DFT results

## clean W(100) surface, one impact of a neutral 15 eV He atom, incident along the normal, on a line that passes 1.81 Å from W at the top and 1.89 Å from W at the top, slab at 0 K, depths below the host's highest atom, negative above it
r2SCAN molecular dynamics results
remark: one trajectory, not a mean
kinetic energy of the projectile (at 16.3 fs): 6.98 eV
kinetic energy of the projectile (at 19.9 fs): 7.33 eV
kinetic energy of the projectile (at 46.5 fs): 1.98 eV
kinetic energy of the projectile (at 56.4 fs): 1.42 eV
kinetic energy of the projectile (at 124.6 fs): 2.67 eV
kinetic energy of the projectile (at 195.7 fs): 2.13 eV